Simulation summary

formula & system & functional & remark & result \\
\hline
perovskite-phase CaTiO₃ & film with -1% biaxial strain in the (001) plane, Pm symmetry, pseudocubic frame with a ≤ b & PBEsol & the same calculation in r2SCAN+rVV10 missed its lab check; functionals disagree on whether it's polar; the cell is polar, so this may be a frozen ferroelectric's response; r2SCAN+rVV10 missed a lab check of how strain shifts anatase's soft mode & soft TO mode frequency for E ∥ a 132 cm^-1; soft-mode wavenumber along b 113 cm^-1; polar soft-mode frequency ωSM along c 115 cm^-1; soft-mode fraction of the ionic dielectric constant along a 0.72; Δε_soft/ε_ion along b 0.35; ratio of the soft-mode dielectric strength to the ionic permittivity along c 0.72 \\
rutile TiO2 with 2 Al for Ti and 1 O vacancy in 8 formula units & lowest arrangement found, (110) film clamped to the lattice of RuO2, space group Cm, the ideal rutile cell's axes a ≤ b & PBEsol & the same calculation in r2SCAN+rVV10 missed its lab check; the cell is polar, so this may be a frozen ferroelectric's response; r2SCAN+rVV10 missed a lab check of how strain shifts anatase's soft mode; undoped rutile TiO2 comes out much too soft & soft TO mode frequency for E ∥ a 248 cm^-1; soft-mode wavenumber along b 248 cm^-1; polar soft-mode frequency ωSM along c 132 cm^-1; soft-mode fraction of the ionic dielectric constant along a 0.18; Δε_soft/ε_ion along b 0.18; ratio of the soft-mode dielectric strength to the ionic permittivity along c 0.26 \\
rutile-structured TiO₂ with Ti-site co-substitution of 4 In and 4 Sb per 8-f.u. supercell & lowest-energy config. found, stress = 0, SG P4̄21m, ideal rutile axes a ≤ b & LDA & the same calculation in r2SCAN+rVV10 missed its lab check; undoped rutile TiO2 comes out much too soft & soft TO mode frequency for E ∥ a 107 cm^-1; soft-mode wavenumber along b 107 cm^-1; polar soft-mode frequency ωSM along c 275 cm^-1 \\
RP Sr₄Ti₃O₁₀ & stress-free, space group Cmce, the ideal Ruddlesden-Popper cell's axes a ≤ b & LDA & the same calculation in r2SCAN+rVV10 missed its lab check; the soft mode is very sensitive to the pseudopotentials & soft TO mode frequency for E ∥ a 73 cm^-1; soft-mode wavenumber along b 73 cm^-1; polar soft-mode frequency ωSM along c 187 cm^-1; soft-mode fraction of the ionic dielectric constant along a 0.21; Δε_soft/ε_ion along b 0.21; ratio of the soft-mode dielectric strength to the ionic permittivity along c 0.30 \\
rutile TiO₂/GeO₂ (110) superlattice & 1 and 1 cation planes in turn, stress-free, space group Pmmm, the ideal rutile cell's axes a ≤ b & LDA & the same calculation in r2SCAN+rVV10 missed its lab check; functionals disagree on whether it's polar; undoped rutile TiO2 comes out much too soft & soft TO mode frequency for E ∥ a 100 cm^-1; soft-mode wavenumber along b 100 cm^-1; polar soft-mode frequency ωSM along c 25 cm^-1; soft-mode fraction of the ionic dielectric constant along a 0.16; Δε_soft/ε_ion along b 0.16; ratio of the soft-mode dielectric strength to the ionic permittivity along c 0.96 \\
(Ca, H) co-doped rutile TiO₂ (1 Ti-site Ca and 2 interstitial H in 16 f.u.) & energetically most favorable arrangement found, stress-free (P1), referred to the ideal rutile cell with a ≤ b & PBEsol & the same calculation in r2SCAN+rVV10 missed its lab check; the rutile cell can't hold a distortion that may lower it; undoped rutile TiO2 comes out much too soft & soft TO mode frequency for E ∥ a 112 cm^-1; soft-mode wavenumber along b 105 cm^-1; polar soft-mode frequency ωSM along c 77 cm^-1; soft-mode fraction of the ionic dielectric constant along a 0.10; Δε_soft/ε_ion along b 0.10; ratio of the soft-mode dielectric strength to the ionic permittivity along c 0.11 \\
perovskite-phase SrTiO₃ with Ca occupying 4 of the Sr sites in 8 formula units & single SQS, (001) film under +2% biaxial strain, space group Pm, pseudocubic axes a ≤ b & LDA & the same calculation in r2SCAN+rVV10 missed its lab check; the perovskite cell's tilts and polarity may come from its cation order; for one orientation of the dopants; the cell is polar, so this may be a frozen ferroelectric's response; r2SCAN+rVV10 missed a lab check of how strain shifts anatase's soft mode; omits the quantum motion that keeps real SrTiO3 non-polar & soft TO mode frequency for E ∥ a 126 cm^-1; soft-mode wavenumber along b 66 cm^-1; polar soft-mode frequency ωSM along c 103 cm^-1; soft-mode fraction of the ionic dielectric constant along a 0.14; Δε_soft/ε_ion along b 0.52; ratio of the soft-mode dielectric strength to the ionic permittivity along c 0.22 \\
TiO₂ in the anatase structure with Ti-site substitution of 1 Zr per 16 f.u. & stress-free P4̄m2 crystal, ideal anatase frame, a no longer than b & r²SCAN+rVV10 & this method missed its lab check & soft TO mode frequency for E ∥ a 238 cm^-1; soft-mode wavenumber along b 238 cm^-1; polar soft-mode frequency ωSM along c 326 cm^-1; soft-mode fraction of the ionic dielectric constant along a 0.60; Δε_soft/ε_ion along b 0.60; ratio of the soft-mode dielectric strength to the ionic permittivity along c 0.65 \\
perovskite-phase SrTiO₃ with Si occupying 1 of the Ti sites in 4 formula units & SG P4/m, σij = 0, pseudocubic a ≤ b ≤ c & r²SCAN+rVV10 & this method missed its lab check; omits the quantum motion that keeps real SrTiO3 non-polar & soft TO mode frequency for E ∥ a 111 cm^-1; soft-mode wavenumber along b 111 cm^-1; polar soft-mode frequency ωSM along c 154 cm^-1; soft-mode fraction of the ionic dielectric constant along a 0.31; Δε_soft/ε_ion along b 0.31; ratio of the soft-mode dielectric strength to the ionic permittivity along c 0.53 \\
perovskite CaTiO₃ (1 V_Ca + 2 H_i, 8-f.u. supercell) & lowest-energy configuration found, zero stress, space group P1, pseudocubic axes with a ≤ b ≤ c & LDA & the same calculation in r2SCAN+rVV10 missed its lab check; the cell is polar, so this may be a frozen ferroelectric's response & soft TO mode frequency for E ∥ a 129 cm^-1; soft-mode wavenumber along b 103 cm^-1; polar soft-mode frequency ωSM along c 224 cm^-1; soft-mode fraction of the ionic dielectric constant along a 0.18; Δε_soft/ε_ion along b 0.35; ratio of the soft-mode dielectric strength to the ionic permittivity along c 0.12 \\
B1 MgO with 2 substitutional Be on the Mg sublattice per 16-formula-unit supercell & one quasi-random cell, (001) film clamped to the lattice of TiN, space group P1, pseudocubic axes a ≤ b & LDA & the same calculation in r2SCAN+rVV10 missed its lab check; r2SCAN+rVV10 missed a lab check of how strain shifts anatase's soft mode & soft TO mode frequency for E ∥ a 446 cm^-1; soft-mode wavenumber along b 394 cm^-1; polar soft-mode frequency ωSM along c 467 cm^-1; soft-mode fraction of the ionic dielectric constant along a 0.14; Δε_soft/ε_ion along b 0.20; ratio of the soft-mode dielectric strength to the ionic permittivity along c 0.16 \\
rutile-structured TiO₂ with Ti-site co-substitution of 1 Y and 1 Ta per 16-f.u. supercell & energetically most favorable arrangement found, stress-free monoclinic cell (Cm), referred to ideal rutile axes with a ≤ b & PBEsol & the same calculation in r2SCAN+rVV10 missed its lab check; the rutile cell can't hold a distortion that may lower it; functionals disagree on how polar it is; undoped rutile TiO2 comes out much too soft & soft TO mode frequency for E ∥ a 39 cm^-1; soft-mode wavenumber along b 39 cm^-1; polar soft-mode frequency ωSM along c 68 cm^-1; soft-mode fraction of the ionic dielectric constant along a 0.19; Δε_soft/ε_ion along b 0.19; ratio of the soft-mode dielectric strength to the ionic permittivity along c 0.25 \\
perovskite-phase BaTiO₃ with Hf occupying 2 of the Ti sites in 8 formula units & single SQS, zero stress, space group Cm, pseudocubic a ≤ b ≤ c & LDA & the same calculation in r2SCAN+rVV10 missed its lab check; the cell is polar, so this may be a frozen ferroelectric's response & soft TO mode frequency for E ∥ a 164 cm^-1; soft-mode wavenumber along b 164 cm^-1; polar soft-mode frequency ωSM along c 161 cm^-1; soft-mode fraction of the ionic dielectric constant along a 0.15; Δε_soft/ε_ion along b 0.15; ratio of the soft-mode dielectric strength to the ionic permittivity along c 0.33 \\
perovskite-phase NaTaO₃ & (001) epilayer, 0% equibiaxial strain, Pnma, pseudocubic axes chosen so that a ≤ b & r²SCAN+rVV10 & this method missed its lab check; r2SCAN+rVV10 missed a lab check of how strain shifts anatase's soft mode; the soft mode is very sensitive to the pseudopotentials & soft TO mode frequency for E ∥ a 116 cm^-1; soft-mode wavenumber along b 91 cm^-1; polar soft-mode frequency ωSM along c 91 cm^-1; soft-mode fraction of the ionic dielectric constant along a 0.91; Δε_soft/ε_ion along b 0.33; ratio of the soft-mode dielectric strength to the ionic permittivity along c 0.57 \\
rutile TiO2 with 2 Y for Ti and 2 interstitial Li in 8 formula units & lowest arrangement found, stress-free, space group Ima2, the ideal rutile cell's axes a ≤ b & PBEsol & the same calculation in r2SCAN+rVV10 missed its lab check; functionals disagree on how polar it is; the cell is polar, so this may be a frozen ferroelectric's response; undoped rutile TiO2 comes out much too soft & soft TO mode frequency for E ∥ a 95 cm^-1; soft-mode wavenumber along b 95 cm^-1; polar soft-mode frequency ωSM along c 102 cm^-1; soft-mode fraction of the ionic dielectric constant along a 0.12; Δε_soft/ε_ion along b 0.12; ratio of the soft-mode dielectric strength to the ionic permittivity along c 0.48 \\
rutile-structured TiO₂ & -0.5% biaxially strained (111) layer, C2/m symmetry, axes in the ideal rutile setting, a ≤ b & PBEsol & the same calculation in r2SCAN+rVV10 missed its lab check; its symmetry isn't settled; r2SCAN+rVV10 missed a lab check of how strain shifts anatase's soft mode; undoped rutile TiO2 comes out much too soft & soft TO mode frequency for E ∥ a 105 cm^-1; soft-mode wavenumber along b 105 cm^-1; polar soft-mode frequency ωSM along c 70 cm^-1; soft-mode fraction of the ionic dielectric constant along a 0.42; Δε_soft/ε_ion along b 0.42; ratio of the soft-mode dielectric strength to the ionic permittivity along c 0.48 \\